Calculated properties

r2SCAN+U+rVV10 gives TiHg2RbBr8 in P-1 an enthalpy of formation of -1.06 eV atom⁻¹.